HSE06 run on monoclinic hafnium dioxide, W_Hf–Al_Hf, charge -2, spin 3/2, about C1 symmetry, nucleus: O with 3 Hf at 2.07 to 2.12 Å, 2.8 Å from the atom with the most spin finished: smallest-magnitude principal value of the ¹⁷O hyperfine tensor = -9.73 MHz, ¹⁷O principal hyperfine coupling constant (middle by magnitude) = -9.94 MHz, ¹⁷O HFC principal value A_ii (greatest in magnitude) = -14.7 MHz, core contribution to the ¹⁷O Fermi contact term = 1.07 MHz
HSE06 run on ordered Hf₀.₅Zr₀.₅O₂ (Pc), N_O–Al_Zr, polar orthorhombic phase, Hf and Zr in alternate (001) planes, charge +1, spin 1/2, on the O site with 1 Hf and 2 Zr at a mean 2.11 Å, about C1 symmetry, nucleus: O with 1 Al at 1.92 Å and 2 Hf at 2.06 to 2.13 Å, 2.68 Å from the atom with the most spin finished: smallest-magnitude principal value of the ¹⁷O hyperfine tensor = -1.90 MHz, ¹⁷O principal hyperfine coupling constant (middle by magnitude) = -2.06 MHz, ¹⁷O HFC principal value A_ii (greatest in magnitude) = -11.2 MHz, core contribution to the ¹⁷O Fermi contact term = 2.19 MHz
HSE06 run on α-aluminium oxide (R3̄c), Ge_Al–F_O, charge +1, spin 1/2, about C1 symmetry, nucleus: O with 3 Al at 1.85 to 1.99 Å and 1 Ge at 1.89 Å, 1.89 Å from the atom with the most spin (remark: this charge is never the stable one) finished: smallest-magnitude principal value of the ¹⁷O hyperfine tensor = -76.3 MHz, ¹⁷O principal hyperfine coupling constant (middle by magnitude) = -76.4 MHz, ¹⁷O HFC principal value A_ii (greatest in magnitude) = -133 MHz, core contribution to the ¹⁷O Fermi contact term = 14.2 MHz